Calculated properties

Q: What does r2SCAN+rVV10 give for XeF2 at the θ-TaN(0001) surface, fully NH-terminated on the next N sites (coverage 1.12 per nm², reacted: split into Xe (unbound) and 2 × HF (with H from the surface, unbound), 2 Xe-F bonds opened) (remark: an idealized termination)?
A: The nonlocal dispersion term of the adsorption energy is -0.20 eV.